BEEF-vdW gives a (100)-oriented NaMg₂InSe₄ surface [No. 121] (film thickness 9.4 Å) an electron affinity of 4.43 eV.